Calculated properties

## am-InGaZnO4, O atom (bonded to 2 In and 1 Zn at 1.91 to 2.11 Å), defect-free, quenched sample 4
DFT (r2SCAN) results
remark: such values missed their lab check; a learned potential made the glass
NQCC C_Q for ¹⁷O: 3.35 MHz
η (EFG): 0.39